Computed values

- Ga on Si's site near the interface of Si3N4 on the polar faces of Al0.25Ga0.75N, 2.8 Å into the amorphous Si3N4 from interface 2, the N face, (000-1), of Al0.25Ga0.75N against Si3N4, at a site bonded to 4 N: HSE (remark: one site in one model; one charge is only metastable; not converged with the cell's size; this method missed its lab check; includes rebonding) vertical level above valence band of Al0.25Ga0.75N (charge -2 to -1) 2.84 eV, relaxation energy after the vertical transition (charge -2 to -1) 2.23 eV, mass-weighted displacement ΔQ between the charge states (-1/-2) 4.4 amu^½ Å
- interstitial H at the interfaces of SiO₂ on both polar surfaces of Al₀.₂₅Ga₀.₇₅N, N-face (0001̄) Al₀.₂₅Ga₀.₇₅N against SiO₂, interface 2, 2.6 Å into the Al₀.₂₅Ga₀.₇₅N, neighbours 1 N (charge +1) or 3 Al (charge -1): HSE (remark: one site in one model; a metastable level; the H stays a proton, with its electrons on the stack's own atoms; its depth differs with its charge; this method missed its lab check; includes rebonding) vertical level above valence band of Al0.25Ga0.75N (charge -1 to 0) 0.68 eV, relaxation energy after the vertical transition (charge -1 to 0) 1.74 eV, mass-weighted displacement ΔQ between the charge states (0/-1) 8.0 amu^½ Å